With DFT (r2SCAN), we obtain for the (010) facet of ZrNi2Rh in Cmcm, #63 a surface energy γ of 2.28 J m⁻².

Calculations on the (001) facet of Nd3Pd5Sn5 in C2/m, #12 with DFT (r2SCAN) yield a surface energy γ of 1.00 J m⁻².